Formula & Symmetry & Functional & Result \\
\hline
InAl3N2P2 & Cmm2 & HSEsol & computed band-gap energy 0.00 eV \\
NaHg₂GaS₄ & I4̄2m & PBEsol & computed band-gap energy 0.75 eV \\
LaPtSbO6 & P-31m & HSE06 & enthalpy of formation -1.83 eV per atom \\
Sb₂RuFeO₆ & P4/mmm & r2SCAN & cell volume per atom 11.9 Å³ per atom \\
HgZn₇S₆Se₂ & P3m1 & PBEsol+D3(BJ) & cell volume per atom 20.0 Å³ per atom \\
Ge₃O₄ & Pbam & HSE06 & computed band-gap energy 2.33 eV \\
Al4NbC5 & I4/m & SevenNet-l3i5 (machine-learned potential) & C44 95.24 GPa; Poisson's ratio (Voigt–Reuss–Hill average) 0.335; longitudinal wave speed c_L in a polycrystal 8.560 km s⁻¹; aggregate shear-wave velocity V_S 4.260 km s⁻¹; Debye temperature derived from elastic moduli 657.2 K \\
MgHg₃S₂Se₂ & R3m & r2SCAN & D_calc 6.529 g/cm^3; average nearest-neighbor distance 2.563 Å; lattice parameter a 4.252 Å; lattice constant c 41.33 Å; Hg-site bond length averaged over the 4 nearest neighbours 2.617 Å \\